First-principles data

a Pca2_1 Hf$_{0.5}$Zr$_{0.5}$O$_2$ (011) slab in vacuum (6 cation layers) (polar axis c, Hf and Zr in alternate planes, bare) was studied in r2SCAN+rVV10 (remark: not checked against measurements; it may have no barrier to the lower form; only metastable), where its ⟨q$_{Bader}$⟩ of cations in cation layer 1 (numbered from the surface that P points to) equals 2.60 e, its ⟨q$_{Bader}$⟩ of cations in cation layer 2 (numbered from the surface that P points to) equals 2.66 e, its ⟨q$_{Bader}$⟩ of cations in cation layer 3 (numbered from the surface that P points to) equals 2.67 e, its ⟨q$_{Bader}$⟩ of cations in cation layer 4 (numbered from the surface that P points to) equals 2.66 e, its ⟨q$_{Bader}$⟩ of cations in cation layer 5 (numbered from the surface that P points to) equals 2.65 e and its ⟨q$_{Bader}$⟩ of cations in cation layer 6 (numbered from the surface that P points to) equals 2.61 e.
a free-standing (011) slab of monoclinic (P21/c) ZrO$_2$ with 8 cation layers (at +3% biaxial strain, bare) was studied in r2SCAN+rVV10 (remark: not checked against measurements), where its mean QTAIM charge of the cations in cation plane 1 from the surface (top and bottom averaged) equals 2.60 e, its mean QTAIM charge of the cations in cation plane 2 from the surface (top and bottom averaged) equals 2.67 e, its mean QTAIM charge of the cations in cation plane 3 from the surface (top and bottom averaged) equals 2.67 e and its mean QTAIM charge of the cations in cation plane 4 from the surface (top and bottom averaged) equals 2.68 e.
Within r2SCAN+rVV10, a Pca2_1 HfO$_2$ (100) slab in vacuum (6 cation layers) (polar axis c, with 1 HCl taken up on each face per 25 Å² cell) (remark: not checked against measurements) is found to have a mean QTAIM charge of the cations in cation plane 1 from the surface (top and bottom averaged) of 2.60 e, a mean QTAIM charge of the cations in cation plane 2 from the surface (top and bottom averaged) of 2.66 e and a mean QTAIM charge of the cations in cation plane 3 from the surface (top and bottom averaged) of 2.66 e.
a free-standing rutile (P42/mnm) TiO$_2$(001) slab with 10 cation layers (2×2 cell, with 4 H2O taken up on each face per 84 Å² cell) was studied in r2SCAN+rVV10 (remark: not checked against measurements), where its mean QTAIM charge of the cations in cation plane 1 from the surface (top and bottom averaged) equals 2.30 e, its mean QTAIM charge of the cations in cation plane 2 from the surface (top and bottom averaged) equals 2.35 e, its mean QTAIM charge of the cations in cation plane 3 from the surface (top and bottom averaged) equals 2.35 e, its mean QTAIM charge of the cations in cation plane 4 from the surface (top and bottom averaged) equals 2.36 e and its mean QTAIM charge of the cations in cation plane 5 from the surface (top and bottom averaged) equals 2.36 e.
a free-standing (100) film of 2 cation layers cut from β (C2/m) Ga2O3 (indexed on a 12.2 × 3.0 × 5.8 Å cell, bare) was studied in r2SCAN+rVV10 (remark: not checked against measurements), where its mean QTAIM charge of the cations in cation plane 1 from the surface (top and bottom averaged) equals 1.93 e.
a free-standing (001) film of 6 cation layers cut from θ (C2/m) Al2O3 (indexed on a 11.8 × 2.9 × 5.6 Å cell, 2×1 cell, with 2 × (O replaced by NH) on each face per 34 Å² cell) was studied in r2SCAN+rVV10 (remark: not checked against measurements), where its mean QTAIM charge of the cations in cation plane 1 from the surface (top and bottom averaged) equals 2.47 e, its mean QTAIM charge of the cations in cation plane 2 from the surface (top and bottom averaged) equals 2.50 e and its mean QTAIM charge of the cations in cation plane 3 from the surface (top and bottom averaged) equals 2.50 e.